formula & space group & case & theory & remark & total spin moment m$_{s}$ of the cell [Bohr magnetons] & highest spin moment of any atom [Bohr magnetons] \\
\hline
ordered Ga$_{0.5}$Al$_{0.5}$P & #156 & point defect $\mathrm{Pb_{Al}}$ (site 2 of 3), substituted fraction x = 1/9 & r²SCAN+rVV10 & doubtful & 0.125 & 0.014 \\